DFT results

| compound | space group | case | theory | remark | A_iso(¹³C) [MHz] | dipolar ¹³C hyperfine coupling constant T (A∥ = a_iso + 2T) [MHz] |
|---|---|---|---|---|---|---|
| 4H-SiC | P63mc | As on Si's site next to interstitial O, 4H polytype, charge 0, spin 1/2, on the quasi-cubic site of Si, about C1 symmetry, nucleus: C with 4 Si at 1.86 to 1.88 Å, 1.86 Å from the atom with the most spin | r2SCAN on HSE06 geometries | this charge is never the stable one; probably depends on the cell's size; rough, as it's sensitive to the k-mesh; in a test radical the isotropic part was over 25% off the all-electron value | 49.1 | 0.25 |